Simulation summary

We ran r²SCAN on CeCuSb₂ in P4/nmm and found that its d ln M/d ln V is 0.89 and its inverse volume compressibility is 65.3 GPa.